Simulation summary

At the WC level, a (100)-oriented surface of MgK2GeS4 (I-42m) (film thickness 7.6 Å) (remark: doubtful: it includes the strain energy of another functional's geometry) shows an E_surf of 0.33 J/m2.

According to r2SCAN+rVV10, Sc replacing Ge in CuAl2-type FeGe2 (1 in every 16 substituted) has an electronic DOS in a window of about ±0.4 eV centered on the Fermi energy of 0.422 states/eV per atom, a spin polarisation of the electronic states near the Fermi level of -10.09 %, a cell spin magnetic moment of 12.89 Bohr magnetons and a largest atomic spin magnetic moment of 2.093 Bohr magnetons.

At the PBEsol+DMFT level, Ni8CoMn2Fe (P-31m) shows a largest lasting magnetic moment of any d shell in the paramagnetic regime of 3.273 Bohr magnetons and an instantaneous d-shell moment (maximum over sites) of 3.497 Bohr magnetons.

According to GGA-PBEsol, a (11-20)-oriented surface of Sn2CaTe3 (P-3m1) (film thickness 6.7 Å) has an electron affinity of 4.00 eV.

According to PET-MAD-S 1.6 (machine-learned potential), RbAlSe2 (Ama2) has an atomic volume of 36.0 A^3/atom.

At the DSH level, a neutral B vacancy (site 1 of 3) in Sr2H3B5O11 (C2) (42-atom host supercell) (remark: doubtful) shows a calculated widest band gap in the vicinity of the Fermi level of 3.257 eV.

At the vdW-DF-cx level, ordered TaSe1.75S0.25 (Pm) (remark: doubtful: it includes the strain energy of another functional's geometry) shows a formation energy referenced to the R3m phases of TaSe2 and TaS2 of 2.553 meV/atom.

At the r2SCAN+SOC level, a (100)-oriented surface of InPd2SrSi (P4/nmm) (film thickness 6.5 Å) shows an E_surf of 0.91 J/m2.

At the GGA-PBEsol level, a (11-20)-oriented surface of GaNiTlF6 (P312) (film thickness 5.2 Å) shows a total magnetic moment per atom of 0.22 μB per atom.

At the HSE level, ZrLaAs (P4/nmm) shows a calculated band gap of 0.00 eV.

At the GGA-PBEsol level, a (110)-oriented surface of CuAg5 (P4/mmm) (film thickness 8.1 Å) shows a calculated band gap of 0.00 eV.

At the r2SCAN+D3(BJ) level, Ti5ZrC6 (P4/mmm) shows an electronic DOS in a window of about ±0.4 eV centered on the Fermi energy of 0.138 states/eV per atom.

At the HISS level, PbHfSr2O6 (P2_1/c) (remark: doubtful) shows a mh* (harmonic average over directions) of 0.869 m_e.

According to GGA-PBEsol, the (11-20) surface of LaSF (P-6m2) (12.3 Å film) has an IP of 5.10 eV.

At the r2SCAN-L level, CuCo2Te4 (I41/amd) shows an electronic DOS in a window of about ±0.4 eV centered on the Fermi energy of 0.391 states/eV per atom.

According to MS-B86bl, Sb replacing Se (site 2 of 3) in ordered ReS0.5Se1.5 (P-1) (1 in every 18 substituted) (remark: doubtful: it includes the strain energy of another functional's geometry) has an energy of substitution of 1.74 eV.

According to PBEsol+DMFT, Ni replacing Li in BiLi2CsBr6 (R-3) (1 in every 6 substituted) has a largest lasting magnetic moment of any d shell in the paramagnetic regime of 0.959 Bohr magnetons and an instantaneous d-shell moment (maximum over sites) of 1.004 Bohr magnetons.

At the GGA-PBEsol level, a (001)-oriented surface of CdTl2GeS4 (I-42m) (film thickness 16.2 Å) shows an E_surf of 0.83 J/m2.

According to GGA-PBEsol, the (100) surface of TaMo2Si6 (C2/m) (11.8 Å film) has an E_surf of 2.71 J/m2.

According to r²SCAN, a neutral F interstitial defect in Cd4Mg2S3Se3 (P2/m) (24-atom host supercell) has a cell spin magnetic moment of 1 Bohr magnetons and a largest atomic spin magnetic moment of 0.293 Bohr magnetons.

At the PET-OMat-S (machine-learned potential) level, Al5Ru4Ge (Cmmm) shows an enthalpy of formation of -0.61 eV atom⁻¹.

At the vdW-DF-C09 level, Fe2Co5Ni3 (P3m1) shows an electronic DOS in a window of about ±0.4 eV centered on the Fermi energy of 1.401 states/eV per atom, a spin polarisation of the electronic states near the Fermi level of -20.19 % and a largest atomic spin magnetic moment of 2.089 Bohr magnetons.

At the GGA-PBEsol level, a thin film exposing the (001) face of NbRhO4 (film thickness ~13 Å, plane indexed on the ordered lattice, Se replacing the outermost O atoms) shows an electron affinity of 5.17 eV.

At the GGA-PBEsol level, Sc replacing La in CuLaO3 (R-3c) (1 in every 8 substituted) shows an energy of substitution of 1.34 eV.

According to r²SCAN, Rh5Fe4Mg (P4/mmm) has a minimum optical phonon frequency ω_min at the Γ point (imaginary modes negative) of 71.39 cm^-1.

According to HSEsol, a neutral P vacancy in CrVO4-type PVO4 (Cmcm) (36-atom cell) (remark: not the ground state; doubtful) has a calculated widest band gap in the vicinity of the Fermi level of 1.380 eV.

At the DFT-LDA level, a (11-20)-oriented surface of ordered In0.5Al0.5As (P3m1) (film thickness 8.3 Å) shows an electron affinity of 3.95 eV.

According to HSE, Ag replacing Mn in Al10Mn3 (P6_3/mmc) (1 in every 6 substituted) (remark: doubtful) has an energy of substitution of 0.80 eV.

At the GGA-PBEsol level, Zr substituting for Ta (site 3 of 3) in TiTaC2 (P4mm) (1 in 12) shows an electronic DOS in a window of about ±0.4 eV centered on the Fermi energy of 0.283 states/eV per atom.

At the r²SCAN level, AlCuMg2Se4 (I-42m) shows a unit cell dimension a of 5.765 Å and a unit-cell edge length c of 11.48 Å.

At the r2SCAN+D3(BJ) level, a neutral Ta vacancy in TaHfScO6 (P4_2nm) (relative to the pure elements, supercell of 36 atoms) (remark: doubtful: it includes the strain energy of another functional's geometry) shows a formation enthalpy of 19.20 eV.

At the DFT-LDA level, a neutral Ru vacancy in RuLaGe (P4/nmm) (24-atom host supercell) shows an electronic DOS in a window of about ±0.4 eV centered on the Fermi energy of 0.773 states/eV per atom.